Sc2Ni2Si (space group Immm) | DFT (PBEsol) | density of states within about 0.2 eV of the Fermi level: 0.801 states/eV per atom | shear modulus (Hill average): 47.72 GPa | Young's modulus (Hill average): 127.8 GPa | Poisson's ratio (Hill average): 0.339 | longitudinal speed of sound in a polycrystal: 6.129 km/s | transverse speed of sound in a polycrystal: 3.025 km/s
Ba4PN (space group P2/m, #10) | MACE-MPA-0 (machine-learned potential) | volume: 42.3 Å³ per atom
Na2LiTlI4 (space group Cmmm, #65) | PET-MAD-S 1.6+D3(BJ) (machine-learned potential) | bulk modulus: 19 GPa
ordered Cd0.25Mg0.75Se (space group R-3m, #166) | r2SCAN meta-GGA | density: 4.918 g/cm³ | mean distance to the nearest neighbour: 2.755 Å | lattice constant a: 3.910 Å | lattice constant c: 38.35 Å | mean distance from the Se site to its 6 nearest neighbours: 2.766 Å